When Sc2InN3 (I4/mmm) is calculated with PET-MAD-S 1.6+D3(BJ) (machine-learned potential), the volume is 12 Å³ per atom.